First-principles data

| compound | space group | functional | density of states at the Fermi level [per eV per atom] |
|---|---|---|---|
| AlCr5Ta6 | Immm | r2SCAN meta-GGA | 0.78 |
| Ba2ZnScSe5 | Cmc21 | r2SCAN+rVV10 | 0.52 |
| Rh2La3Ge7 | Cmmm | r2SCAN meta-GGA | 0.50 |
| YScAgGa | F-43m | r2SCAN meta-GGA | 0.58 |